Simulation summary

Q: What does DFT-r2SCAN give for the (001) surface of Ba2Yb(BO3)2Cl [P21/m] (ending in Ba over Cl)?
A: The mean of the two principal surface stresses (tension positive) is 0.8 N/m.

Q: What does DFT-r2SCAN give for a (100) slab of BaAlF5 [#19] (terminated by F over F, F and F)?
A: The calculated electronic band gap of the surface is 7.39 eV.